PBEsol predicts that Eu3S4 (No. 220) has a spin moment of Eu of 6.41 μB.
PBE predicts that EuIrGe3 (I4mm) has a spin moment of Eu of 6.70 μB.